Computed values

Compound & Symmetry & System & Method & Remark & Result \\
\hline
Co$_{4}$CuIn & F$\bar{4}$3m & - & LDA & doubtful & atomic volume 11.8 Å³ per atom \\
PbSiO4 & F-43m & - & SevenNet-l3i5 (machine-learned potential) & - & E$_{form}$ -1.50 eV/atom \\
L12 VCo$_{3}$ & - & +1% equibiaxial strain in (111) & PBEsol & - & near-Fermi-level density of states (DOS, window half-width ≈ 0.2 eV) 0.889 states/eV per atom; ⟨v$_{F}$⟩ 2.690 10⁵ m/s; E(ε) − E(0) 3.874 meV atom⁻¹; ⟨σ$_{∥}$⟩ (tension positive) 6.103 GPa \\
SbTiO$_{3}$ & R3m & - & vdW-DF-cx & doubtful: it includes the strain energy of another functional's geometry & E$_{form}$ -2.15 eV/atom \\